First-principles data

low-cristobalite SiO₂ (101) facet terminated by single silanols at 4.9/nm², O atom (in C2H6GaO3; bonded to O and C) of the adsorbed product of the step O-GaMe2* + O3 → O-GaMe(CH2-OOOH)* (earlier: GaMe3 binds at O-H and loses Me as CH4), surface coverage 0.61 nm⁻² / PBEsol ΔSCF on r²SCAN+rVV10 geometries (remark: its lab check passed, but had no case like this; the product may have lower forms) / core-level O 1s binding energy (from the vacuum level of the adsorbate-free surface, calibrated to one measured line) 539.22 eV / core-level O 1s binding-energy shift (relative to the substrate's own line) 1.28 eV
hydroxylated α-Al₂O₃(0001) termination with 15.3 μ-OH/nm², surface O atom (bonded to H and 2 Al, and to Ta of the adsorbate; donating 2 H bonds to O; level with the adsorbate-free surface's top heavy atom; O-Al 1.88 to 2.02 Å, O-adsorbate Ta 2.30 Å) beside the adsorbed product of the step O-H* + TaCl5 → O-TaCl4* + HCl, surface coverage 0.73 nm⁻² / PBEsol ΔSCF on r²SCAN+rVV10 geometries (remark: its lab check passed, but had no case like this; the product may have lower forms) / core-level O 1s binding energy (from the vacuum level of the adsorbate-free surface, calibrated to one measured line) 535.97 eV / core-level O 1s binding-energy shift (relative to the substrate's own line) 1.63 eV
Ir(111)-(2×2)-O (θ = 1/4, fcc sites), surface O atom (bonded to Ir, and to B of the adsorbate; 0.8 Å above the adsorbate-free surface's top heavy atom) beside intact adsorbed BCl3, surface coverage 0.98 nm⁻² / PBEsol ΔSCF on r²SCAN+rVV10 geometries (remark: its lab check passed, but had no case like this; partly dissociated, with a bond stretched by over 18%; a bond of the surface opens) / core-level O 1s binding energy (from the Fermi level, calibrated to one measured line) 529.76 eV
clean Ru(0001), O atom (bonded to C, and to Ru of the surface; one of 3 alike) of intact adsorbed W(CO)6, surface coverage 0.99 nm⁻² / RPBE ΔSCF on r²SCAN+rVV10 geometries (remark: its lab check passed, but had no case like this; at best metastable, as a reacted form is lower) / core-level O 1s binding energy (from the Fermi level, calibrated to one measured line) 530.82 eV
amorphous HfO₂ with 6.7 OH groups/nm², surface O atom (bonded to H and Hf, and to Al of the adsorbate; donating an H bond to O; 0.1 Å below the adsorbate-free surface's top heavy atom) beside intact adsorbed AlMe3, surface coverage 0.84 nm⁻² / PBEsol ΔSCF on r²SCAN+rVV10 geometries (remark: its lab check passed, but had no case like this; one small patch, and a learned potential made the glass; a bond of the surface opens) / core-level O 1s binding energy (from the vacuum level of the adsorbate-free surface, calibrated to one measured line) 535.88 eV / core-level O 1s binding-energy shift (relative to the substrate's own line) 1.36 eV
ZrO₂(1̄11) (monoclinic, hydroxylated, bridging OH at 4.5 nm⁻²), surface O atom (bonded to H and Zr, and to Si of the adsorbate; 0.5 Å above the adsorbate-free surface's top heavy atom) beside reacted SiH2Cl2 (split into SiH2 (on O) and 2 × Cl (on Zr)), surface coverage 0.75 nm⁻² / HSE06 ΔSCF on r²SCAN+rVV10 geometries (remark: its lab check passed, but had no case like this; other products may be lower) / core-level O 1s binding energy (from the vacuum level of the adsorbate-free surface, calibrated to one measured line) 537.59 eV / core-level O 1s binding-energy shift (relative to the substrate's own line) 2.96 eV
clean Pt(111), O atom (in C9H9O3Ru; bonded to C; O-C 1.15 Å) of the adsorbed product of the step Ru(dmbd)(CO)3 → C9H9O3Ru* + H* (Ru(dmbd)(CO)3 dissociates at a C-H bond of one of the diene's methyls; dmbd = 2,3-dimethylbutadiene), surface coverage 0.94 nm⁻² / PBEsol ΔSCF on r²SCAN+rVV10 geometries (remark: its lab check passed, but had no case like this; the program warned about the relaxation's electronic state; the product may have lower forms; a charge-transfer final state, so the main line may lie higher) / core-level O 1s binding energy (from the Fermi level, calibrated to one measured line) 532.75 eV
amorphous InGaZnO₄ with 6.9 OH groups/nm², surface O atom (bonded to 2 Ga and In, and to Zn of the adsorbate; 2.4 Å below the adsorbate-free surface's top heavy atom) beside intact adsorbed ZnCl2, surface coverage 0.86 nm⁻² / HSE06 ΔSCF on r²SCAN+rVV10 geometries (remark: its lab check passed, but had no case like this; one small patch, and a learned potential made the glass; the surface is metastable, as it has a lower form; a bond of the surface opens) / core-level O 1s binding energy (from the vacuum level of the adsorbate-free surface, calibrated to one measured line) 536.03 eV / core-level O 1s binding-energy shift (relative to the substrate's own line) 1.49 eV
TaN(001)/amorphous HfO₂/TaN(001) with an excess of 4.8 O atoms nm⁻², added O atom (bonded to 1 Ta at 1.99 Å and 2 Hf at 2.03 to 2.17 Å; 2.2 Å into the amorphous HfO2 from the electrode's outer plane) at interstitial O (2.2 Å into the amorphous HfO2 from the electrode's outer plane) in a stack / r²SCAN ΔSCF (remark: atoms' shifts narrowly missed their lab check; one small model of the interface; the stack has a lower, rebuilt form; the oxide's binding energies are probably too high) / core-level O 1s binding energy (from the Fermi level, calibrated to one measured line) 530.32 eV
bare Si(100) in the p(2×2) buckled-dimer reconstruction, O atom (bonded to 2 H, and to Si of the surface) of intact adsorbed H2O, surface coverage 0.85 nm⁻² / r²SCAN ΔSCF on r²SCAN+rVV10 geometries / core-level O 1s binding energy (from the vacuum level of the adsorbate-free surface, calibrated to one measured line) 540.01 eV
gaseous formaldehyde (HCHO), O atom (bonded to C), isolated molecule / r²SCAN ΔSCF on r²SCAN+rVV10 geometries / core-level O 1s binding energy (from the vacuum level, calibrated to one measured line) 539.44 eV / core-level O 1s binding-energy shift (relative to O bonded to 2 H in gaseous H2O) -0.45 eV / initial-state part of the O 1s shift (relative to O bonded to 2 H in gaseous H2O) 0.47 eV / final-state (screening) part of the O 1s shift (relative to O bonded to 2 H in gaseous H2O) -0.92 eV
gaseous pentacarbonyliron (Fe(CO)5), O atom (bonded to C; the lower in binding energy of 2 such; one of 3 alike), molecule in isolation / r²SCAN ΔSCF on r²SCAN+rVV10 geometries / core-level O 1s binding energy (from the vacuum level, calibrated to one measured line) 539.90 eV / core-level O 1s binding-energy shift (relative to O bonded to 2 H in gaseous H2O) 0.00 eV / initial-state part of the O 1s shift (relative to O bonded to 2 H in gaseous H2O) 2.37 eV / final-state (screening) part of the O 1s shift (relative to O bonded to 2 H in gaseous H2O) -2.37 eV